Computed values

compound, case, theory, remark, barrier to migrate 10 Å from its lowest site [eV]
interstitial Sb in amorphous BN with sp²-hybridized bonding, "defect charge 0, ensemble average over cells", DFT (r2SCAN), "not checked against measurements; the glass is a bond-switching model; the guest binds to a flaw of the glass in some cells; a lower path may be missing; the glass settles at the lowest site, which raises the barrier; may be too low, as a lower state was found", 4.35
an extra Rh atom in amorphous Zr2Al2O7, "charge 0, mean over cells", DD-PBE0 on r2SCAN geometries, not checked against measurements; a learned potential made the glass, 1.63
"W_i in CDO (SiCOH), CH3/Si = 2/3", "defect charge 0, ensemble average over cells", HSE06 on r2SCAN geometries, not checked against measurements; the glass is a bond-switching model; an electronic state is unsure; a saddle is unconfirmed; a lower path may be missing; charge or spin leaves the guest in some cells, 5.61
extra Ir atom in organosilicate glass (SiCOH) with CH2 as a quarter of its bridges, "defect charge +1, ensemble average over cells", DFT (r2SCAN), not checked against measurements; the glass is a bond-switching model; a saddle is unconfirmed; a lower path may be missing, 4.07
an extra Ni atom in organosilicate glass (SiCOH) with two methyl groups to three Si, "charge +1, mean over cells", DFT (r2SCAN), not checked against measurements; the glass is a bond-switching model, 0.89
interstitial Co atom in organosilicate glass (SiCOH) with one methyl per three Si atoms, "defect charge +1, ensemble average over cells", DD-PBE0 on r2SCAN geometries, not checked against measurements; the glass is a bond-switching model, 0.70
extra Rh atom in amorphous SiO2 with one OH group per six Si, "defect charge 0, ensemble average over cells", DD-PBE0 on r2SCAN geometries, not checked against measurements; the glass is a bond-switching model; a lower path may be missing, 1.73
an extra W atom in organosilicate glass (SiCOH) with one methyl group to three Si, "charge 0, mean over cells", HSE06 on r2SCAN geometries, not checked against measurements; the glass is a bond-switching model; an electronic state is unsure; a saddle is unconfirmed; a lower path may be missing, 3.71
interstitial Sr in porous organosilicate glass (SiCOH) (methyl:Si ratio 2:3), "defect charge +2, ensemble average over cells", HSE06 on r2SCAN geometries, not checked against measurements; the glass is a bond-switching model, 1.28
an extra Ag atom in organosilicate glass (SiCOH) with one methyl group to three Si, "charge +1, mean over cells", DFT (r2SCAN), not checked against measurements; the glass is a bond-switching model, 0.52
interstitial Sr atom in organosilicate glass (SiCOH) with one methyl per three Si atoms, "defect charge +2, ensemble average over cells", DFT (r2SCAN), not checked against measurements; the glass is a bond-switching model, 1.23
an extra Mo atom in amorphous ZrSiO4, "charge +2, mean over cells", HSE06 on r2SCAN geometries, not checked against measurements; a learned potential made the glass, 2.48
Li_i in amorphous HfO2, "defect charge +1, ensemble average over cells", r2SCAN+rVV10 on r2SCAN geometries, not checked against measurements; a learned potential made the glass; a lower path may be missing, 1.98
an extra Rh atom in amorphous TeO2, "charge 0, mean over cells", PBEsol on r2SCAN geometries, not checked against measurements; a learned potential made the glass; a lower path may be missing, 2.13
Sn atom dissolved interstitially in amorphous SiOCN with 11% H content, "defect charge 0, ensemble average over cells", HSE06 on r2SCAN geometries, not checked against measurements; the glass is a bond-switching model; a lower path may be missing, 2.99
interstitial Ge in amorphous BN with sp²-hybridized bonding, "defect charge 0, ensemble average over cells", PBEsol on r2SCAN geometries, "not checked against measurements; the glass is a bond-switching model; the guest binds to a flaw of the glass in some cells; a lower path may be missing; the glass settles at the lowest site, which raises the barrier; may be too low, as a lower state was found", 3.59
Rh_i in amorphous Al3O3N, "defect charge +1, ensemble average over cells", DFT (r2SCAN), not checked against measurements; a learned potential made the glass, 2.70
Li_i in amorphous HfSiO4, "defect charge +1, ensemble average over cells", DFT (r2SCAN), not checked against measurements; a learned potential made the glass, 1.01
Rh_i in amorphous Y2Si2O7, "defect charge +1, ensemble average over cells", DD-PBE0 on r2SCAN geometries, not checked against measurements; a learned potential made the glass, 2.75
interstitial Ag atom in organosilicate glass (SiCOH) with a single methyl group per Si, "defect charge +1, ensemble average over cells", r2SCAN+rVV10 on r2SCAN geometries, not checked against measurements; the glass is a bond-switching model; a lower path may be missing, 0.73
an extra Y atom in amorphous AlN, "charge +1, mean over cells", DD-PBE0 on r2SCAN geometries, not checked against measurements; a learned potential made the glass; a lower path may be missing, 4.37
single In interstitial in densified amorphous SiO2, "defect charge +1, ensemble average over cells", r2SCAN+rVV10 on r2SCAN geometries, not checked against measurements; the glass is a bond-switching model, 2.34
an extra Cu atom in amorphous HfO2, "charge +1, mean over cells", r2SCAN+rVV10 on r2SCAN geometries, not checked against measurements; a learned potential made the glass; a lower path may be missing, 2.12
Mo_i in amorphous Na2Si2O5, "defect charge +2, ensemble average over cells", PBEsol on r2SCAN geometries, not checked against measurements; a learned potential made the glass; a lower path may be missing, 2.25
Ga atom dissolved interstitially in amorphous SiBCN with 8% H content, "defect charge +1, ensemble average over cells", DD-PBE0 on r2SCAN geometries, not checked against measurements; the glass is a bond-switching model; the guest binds to a flaw of the glass in some cells, 1.91
W_i in amorphous Si3N4, "defect charge +1, ensemble average over cells", r2SCAN+rVV10 on r2SCAN geometries, "not checked against measurements; a learned potential made the glass; charge or spin leaves the guest in some cells; an electronic state is unsure; a saddle is unconfirmed; the guest binds to a flaw of the glass in some cells; the glass settles at the lowest site, which raises the barrier", 5.04
"interstitial Sr in phosphosilicate glass, one P to every eight Si", "defect charge +2, ensemble average over cells", DD-PBE0 on r2SCAN geometries, not checked against measurements; the glass is a bond-switching model, 1.99
interstitial Au solute atom in hydrogenated amorphous silicon carbonitride SiCN:H (39% H), "defect charge 0, ensemble average over cells", DFT (r2SCAN), not checked against measurements; the glass is a bond-switching model; a lower path may be missing; charge or spin leaves the guest in some cells, 1.44
K_i in amorphous SnO2, "defect charge +1, ensemble average over cells", r2SCAN+rVV10 on r2SCAN geometries, not checked against measurements; a learned potential made the glass, 3.89
an extra Ca atom in amorphous ZrO2, "charge +2, mean over cells", PBEsol on r2SCAN geometries, not checked against measurements; a learned potential made the glass; a lower path may be missing, 3.71